DFT results

When ordered Mg₀.₂₅Hg₀.₅Zn₀.₂₅Se in I4̄, No. 82 is calculated with r2SCAN+rVV10, the magnetization M is 0.00 μ_B/atom. When MgAl(HPO₄)(PO₄)·2H₂O in P2₁, No. 4 is calculated with DFT (r2SCAN), the magnetization M is 0.00 μ_B/atom. When Cd₂MgSe₃ in Cc, No. 9 is calculated with r2SCAN+rVV10, the magnetization M is 0.00 μ_B/atom. We ran r2SCAN+rVV10 on BiO₄W in Cmcm, No. 63 and found that its magnetization M is 0.00 μ_B/atom. We ran optB86b-vdW on AlPtSr₂ in R3m, No. 160 and found that its magnetization M is 0.00 μ_B/atom. When Cu₂NiO₆Te in Ibca, No. 73 is calculated with r2SCAN+U, the magnetization M is 0.00 μ_B/atom. When Al₂MnPu in Cmcm, No. 63 is calculated with DFT (r2SCAN), the magnetization M is 0.74 μ_B/atom. We ran r2SCAN+rVV10 on SrNiSn4 in Cmcm and found that its magnetization M is 0.00 μ_B/atom.